crystal; space group; system; method; remark; result
a free-standing (100) film of 6 cation layers cut from non-polar orthorhombic (Pbcn) HfO2; -; indexed on a 4.9 × 5.7 × 5.2 Å cell, with 2 H2O taken up on each face per 30 Å² cell; r²SCAN+rVV10; "not checked against measurements; sensitive to the arrangement of H"; "magnitude of the difference between its faces' vacuum levels 0.00 eV; change in ionisation energy from the bare film (from the bulk band edge, mean of both faces) -0.57 eV"
Ba3Ge5; Cmcm; r2SCAN structure, axes b < a < c; r²SCAN + Boltzmann transport with a constant mean free path; not checked against measurements; "transverse orbital magnetoresistance Δρ/ρ (averaged over three axes, with field times mean free path at 100 T nm) 2.4 %; transverse orbital magnetoresistance Δρ/ρ (averaged over three axes, with field times mean free path at 1000 T nm) 62 %; longitudinal orbital magnetoresistance Δρ/ρ (averaged over three axes, with field times mean free path at 100 T nm) 1.2 %; longitudinal orbital magnetoresistance Δρ/ρ (averaged over three axes, with field times mean free path at 1000 T nm) 23 %"
alpha-quartz SiO2; P3221; N on O's site next to a vacancy of O, in its lowest form at each charge; HSE06; not checked against measurements; "lowest principal value of the elastic dipole (positive if it expands the crystal) (charge -1, Fermi level at the valence band top) -6.1 eV; middle principal value of the elastic dipole (positive if it expands the crystal) (charge -1, Fermi level at the valence band top) -0.1 eV; highest principal value of the elastic dipole (positive if it expands the crystal) (charge -1, Fermi level at the valence band top) 4.1 eV"
reaction MoH(Cp)* → Mo(Cp)* + H* on Si-terminated hexagonal MoSi2(10-11); -; -; harmonic transition-state theory on RPBE//rev-vdW-DF2; -; "log10 of the forward rate constant in s⁻¹ (200 °C) 6.6; log10 of the forward rate constant in s⁻¹ (300 °C) 7.8; log10 of the forward rate constant in s⁻¹ (400 °C) 8.6; log10 of the backward rate constant in s⁻¹ (300 °C, per site at unit coverages) 7.2"
tetragonal ZrO2; -; Ni interstitial (Ni_i); r2SCAN; a lower state may be missing; "unpaired electrons (charge +3) 1; unpaired electrons (charge +2) 2; unpaired electrons (charge +1) 1; unpaired electrons (charge 0) 0.0; local moment on the Ni atom (charge +3, in its PAW sphere) 0.78 μB; local moment on the Ni atom (charge +2, in its PAW sphere) 1.50 μB"
InGaZnO4 in a low-density amorphous state at 5.24 g/cm³; -; "O atom (bonded to 4 In; 3.60 Å from the defect) at an O vacancy (charge +2; the missing O was bonded to 1 In and 2 Ga; nearest metals Ga at 1.9 Å, Ga at 2.2 Å, In at 2.7 Å, Ga at 3.2 Å and Zn at 3.5 Å)"; LAK on r²SCAN geometries; "such values missed their lab check; a learned potential made the glass"; quadrupole coupling C_Q of ¹⁷O 0.90 MHz
bare TiSi2 (001) substrate (C54 phase); -; "surface Ti atom (bonded to 8 Si, and to C and Co of the adsorbate; level with the adsorbate-free surface's top heavy atom) beside reacted CoCp(CO)2 (split into C5H5Co (on Si and Ti), CO (on Ti) and CO (on Si and Ti)), 0.64 nm⁻² coverage"; RPBE ΔSCF on r²SCAN+rVV10 geometries; "its lab check passed, but had no case like this; the thin slab distorts; the surface is metastable, as it has a lower form; its calibration, in a metal, may not carry over; other products may be lower"; core-level Ti 2p3/2 binding energy (from the Fermi level, calibrated to one measured line) 453.66 eV
H/Si(100)-(2×1) (1 ML, one H per dimer atom); -; "surface Si atom (bonded to 3 Si, and to O of the adsorbate; 2.6 Å below the adsorbate-free surface's top heavy atom; one of 3 alike) beside reacted RuO4 (split into O2Ru (on Si) and 2 × O (on Si)), 0.85 nm⁻² coverage"; r²SCAN+rVV10; other products may be lower; "shortest bond length Si-Si 2.28 Å; longest bond length Si-Si 2.35 Å; bond length Si-O (to the adsorbate) 1.72 Å"
N2H4 adsorbed on Ir(111); -; -; rev-vdW-DF2; this method missed its lab check on binding energies; "harmonic free energy of adsorption at 10 Pa (200 °C) -0.41 eV; harmonic free energy of adsorption at 10 Pa (300 °C) -0.15 eV; harmonic free energy of adsorption at 10 Pa (400 °C) 0.11 eV"
Mo(110), with half a layer of O in threefold hollows (2×1); -; C atom (bonded to 3 H and C) of intact adsorbed butanal, coverage 0.89 per nm²; PBEsol ΔSCF on r²SCAN+rVV10 geometries; "its lab check passed, but had no case like this; the hole is probably overscreened in this small cell"; core-level C 1s binding energy (from the Fermi level, calibrated to one measured line) 284.66 eV
electron-impact dissociative attachment of GeHF3 gas forming GeF3 and H⁻; -; -; CCSD(T)//ωB97X-D3(BJ); not checked against measurements; thermochemical threshold energy at 0 K 3.00 eV
alpha-Al2O3; R-3c, No. 167; Fe atom occupying an Al lattice site (Fe_Al), 1×10^20 uncharged defects per cm³, each with 5 unpaired electrons, mean over directions; r²SCAN + T-matrix and Boltzmann transport; "this method missed its lab check; leaves out scattering by the defect's spin or reorientation"; "lattice thermal conductivity at 200 K 61.6 W/(m K); lattice thermal conductivity at 400 K 24.6 W/(m K); lattice thermal conductivity at 600 K 16.1 W/(m K)"
reaction Rh(CH2CHCHCH2)Cp(g) + 2 HCHO(g) → Rh(s) + 9/2 C2H2(g) + 2 CO(g) + 3 H2(g); -; -; RPBE//rev-vdW-DF2; this method missed its lab check, putting depositions too far uphill; "electronic reaction energy 9.34 eV; reaction free energy with each gas at 1 bar (200 °C) 3.77 eV; reaction free energy with each gas at 1 bar (300 °C) 2.80 eV; reaction free energy with each gas at 1 bar (400 °C) 1.82 eV"
a-InZnO (In:Zn = 1:3); -; "O atom (neighbours Zn at 1.91 Å (which has 4 O), Zn at 1.95 Å (4 O), Zn at 1.96 Å (5 O), Zn at 2.02 Å (4 O); H at 2.14 Å; 2.14 Å from the defect) at interstitial H (charge 0; as H on metal; nearest metals Zn at 1.7 Å, Zn at 2.0 Å, Zn at 2.2 Å, Zn at 2.7 Å and Zn at 2.8 Å)"; LAK on r²SCAN geometries; "a learned potential made the glass; the structure isn't a minimum in HSE06; this form is never the stable one in HSE06"; "isotropic ¹⁷O hyperfine coupling -48.8 MHz; principal ¹⁷O hyperfine value (smallest in size) -34.3 MHz; principal ¹⁷O hyperfine value (middle in size) -34.5 MHz; principal ¹⁷O hyperfine value (largest in size) -77.4 MHz"
amorphous Ga-Zn oxide (Ga:Zn = 1:1); -; "Zn atom (neighbours O at 1.94, 1.98 and 2.01 Å; H at 1.70 Å; nearest metal Ga at 2.81 Å; 1.7 Å from the defect) at an O vacancy holding two H (charge 0; as two H on metals; the missing O was bonded to 2 Ga and 1 Zn; nearest metals Ga at 1.8 Å, Zn at 1.9 Å, Ga at 2.2 Å, Zn at 3.2 Å and Ga at 3.2 Å)"; r²SCAN ΔSCF; "not checked against measurements; a learned potential made the glass"; core-level Zn 2p binding-energy shift (relative to its element's mean in the defect-free film) 0.05 eV
O vacancy with 2 added H atoms near the amorphous Al2O3/amorphous InGa3Zn2O8 interface; -; 1.1 Å deep in a-InGa3Zn2O8, measured from interface 1; HISS; "one site in one model; a lower structure may be missing; the passivant doesn't stay bonded at the defect; includes a wider rearrangement of the stack; not checked against measurements"; passivation reaction energy (negative if exothermic) exchanging atoms with H2 molecules (Fermi level at mid-gap of amorphous InGa3Zn2O8) -2.77 eV
a-InGaO (In:Ga = 3:1); -; "In atom (bonded to 5 O and 1 H; to 5 O without the defect; 2.04 Å from the defect) at an O vacancy holding one H (charge +1; as H on metal; the missing O was bonded to 3 In; nearest metals In at 2.0 Å, In at 2.1 Å, In at 2.2 Å, In at 3.7 Å and In at 3.7 Å)"; r2SCAN; "such values missed their lab check, which had only other elements; a learned potential made the glass; the sign means little, as η is near 1"; "quadrupole coupling C_Q of ¹¹⁵In -342 MHz; field-gradient asymmetry η 0.95"
dissociation of adsorbed CH3CH2OH into adsorbed CH3CH2O and H on Ru(0001) with 1.9 preadsorbed Cp ligands per nm²; -; supercell area of 1.59 nm²; r²SCAN+rVV10//rev-vdW-DF2; "the same calculation in rev-vdW-DF2 missed its lab check on clean surfaces' barriers; the clean surface's cell may differ in width"; energy of the transition state less that on the clean surface, both relative to the gas -0.03 eV
an adlayer of OH on Si-terminated IrSi(011) (axes b < a < c); -; 1.57 nm² cell; rev-vdW-DF2; the surface itself rearranges; "work function (10.2 per nm²) 5.03 eV; mean Bader charge per adsorbate (10.2 per nm²) -0.76 e"
O vacancy near the interface of La-doped HfO2/SiO2 on Si(001); -; 4.8 Å into the amorphous HfO2 from interface 2, the first interface of SiO2 with HfO2, total charge +1, reaction: H in the O vacancy → the vacancy + H on a nearby anion; HISS; "one path at one site in one model; not checked against measurements"; forward barrier 3.03 eV
formation of SiI3* and iPr-amd* from SiI3N(C(CH3)(NCH(CH3)2))(CH(CH3)2)* on the NiSi(111) surface terminated by Ni and Si atoms; -; iPr-amd: N,N'-diisopropylacetamidinate; harmonic transition-state theory on RPBE//rev-vdW-DF2; "a lower, chelated state may have been missed; only an estimate, as no saddle converged; the reactant is unbound in this method, so this means little"; "log10 of the forward rate constant in s⁻¹ (200 °C) 8.0; log10 of the forward rate constant in s⁻¹ (300 °C) 8.8; log10 of the forward rate constant in s⁻¹ (400 °C) 9.5"
gaseous IrH2Cl3; -; -; r²SCAN-D4//ωB97X-D3(BJ); "a species has a lower, rearranged form; strong spin-orbit coupling is left out"; energy of the triplet relative to the singlet 7.2 kJ/mol
β-Si3N4(0001) with NH2 at 6.0 × 10¹⁴ cm⁻² and NH at 6.0 × 10¹⁴ cm⁻²; -; "reaction N-SiH2I* + NH2 → N-SiHI* + NH3 (hydrogen abstraction by a radical; following N-H* + SiH2I2 → N-SiH2I* + HI; the grafted Si is bonded to one NH of the surface), cell area 1.50 nm²"; transition-state theory on r²SCAN+rVV10; not checked against measurements; "log10 of the rate of crossing the barrier in s⁻¹ (from the gas at 1 Torr, per free site, 100 °C) 5.0; log10 of the rate of crossing the barrier in s⁻¹ (from the gas at 1 Torr, per free site, 200 °C) 4.6; log10 of the rate of crossing the barrier in s⁻¹ (from the gas at 1 Torr, per free site, 300 °C) 4.4; log10 of the rate of crossing the barrier in s⁻¹ (from the gas at 1 Torr, per free site, 400 °C) 4.3; log10 of the rate constant of crossing the barrier in s⁻¹ (from the adsorbed state, 100 °C) 10.8; log10 of the rate constant of crossing the barrier in s⁻¹ (from the adsorbed state, 200 °C) 10.9"
wurtzite BeO; P63mc, No. 186; Co interstitial (Co_i); r²SCAN with HSE06 band edges; "a lower state may be missing; the guest may have taken a host atom's site; less sure for a partly filled d or f shell; the host's gap may be too narrow"; "transition level above valence band (+2/+1) 3.41 eV; transition level below conduction band (+2/+1) 6.15 eV"